Computed values

1. NbOBr2, indium on the niobium site (In_{Nb}) in a sheet, 1 in every 8 substituted: DFT (LDA) (remark: doubtful) computed widest band gap in the vicinity of the Fermi level 0.810 eV
2. Cs3PoSe [P-6]: DFT (r2SCAN) computed widest band gap in the vicinity of the Fermi level 1.402 eV, computed energy gap between occupied and unoccupied states 1.402 eV
3. Pb7S2Se2Te3 [P-1]: hybrid DFT (HSE06) computed widest band gap in the vicinity of the Fermi level 0.879 eV, computed energy gap between occupied and unoccupied states 0.879 eV
4. Ca2MnWN4 [Pmn21], neutral Mn-on-Ca antisite, 32-atom cell: hybrid DFT (HSE06) computed widest band gap in the vicinity of the Fermi level 2.678 eV, computed energy gap between occupied and unoccupied states 2.678 eV, total magnetization of the cell 5 μ_B, highest spin magnetic moment among all atomic sites 4.253 μ_B
5. scheelite-type ZrSiO4, platinum on the zirconium site (Pt_{Zr}), 1 in every 4 substituted: DFT-PBEsol computed widest band gap in the vicinity of the Fermi level 1.816 eV, computed energy gap between occupied and unoccupied states 1.816 eV [experiment: undoped ZrSiO4 (amorphous): band gap 6.0 eV]
6. Sr4SnO6 [R-3c, No. 167]: LC-ωPBE computed widest band gap in the vicinity of the Fermi level 10.14 eV, computed energy gap between occupied and unoccupied states 10.14 eV
7. In2GaAlN4 [P-42m, No. 111], tin on the gallium site (Sn_{Ga}), 1 in every 4 substituted: hybrid DFT (HSE06) computed widest band gap in the vicinity of the Fermi level 1.499 eV, computed energy gap between occupied and unoccupied states 0.000 eV
8. AgBiW2O8 [I-4, No. 82], neutral lithium interstitial (Li_{i}), 24 atoms per supercell: hybrid DFT (HSE06) computed widest band gap in the vicinity of the Fermi level 3.460 eV, computed energy gap between occupied and unoccupied states 0.000 eV
9. SiO2 [I-42d]: optPBE-vdW computed widest band gap in the vicinity of the Fermi level 5.787 eV, computed energy gap between occupied and unoccupied states 5.787 eV [experiment: SiO2 (phase not stated): band gap 9.0 eV (300 K)]
10. Al7P4Sb3 [R3, No. 146], sulfur on the antimony site (S_{Sb}), 1 in every 12 substituted: hybrid DFT (HSE06) computed widest band gap in the vicinity of the Fermi level 1.751 eV, computed energy gap between occupied and unoccupied states 0.000 eV
11. Ga2Al5As7 [R3m, No. 160], neutral vacant arsenic site (Va_{As}) (site 2 of 7), 42 atoms per supercell: DFT (r2SCAN) computed widest band gap in the vicinity of the Fermi level 0.526 eV, computed energy gap between occupied and unoccupied states 0.000 eV
12. Ge3Si5 [P-4m2, No. 115], tin on the silicon site (Sn_{Si}) (next to 2 Ge and 2 Si), 1 in every 20 substituted: r²SCAN+SOC computed widest band gap in the vicinity of the Fermi level 0.578 eV, computed energy gap between occupied and unoccupied states 0.578 eV